According to r2SCAN meta-GGA, MoMn4 (space group I4/m) (remark: doubtful; without LO-TO splitting) has a highest phonon wavenumber at q = 0 (without LO–TO splitting) of 236 1/cm.
According to MACE-MPA-0 (machine-learned potential), LaGaSeS (space group Pm) (remark: without LO-TO splitting) has a highest phonon wavenumber at q = 0 (without LO–TO splitting) of 205 1/cm.
According to GGA-PBEsol, CdZn3Se2Te2 (space group R3m) (ε_[11-20] = +1.5%, uniaxial) (remark: without LO-TO splitting) has a highest phonon wavenumber at q = 0 (without LO–TO splitting) of 221 1/cm.
At the MACE-MPA-0+D3(BJ) (machine-learned potential) level, LiInSi2O6 (space group C222) (remark: without LO-TO splitting) shows a highest phonon wavenumber at q = 0 (without LO–TO splitting) of 1071 1/cm.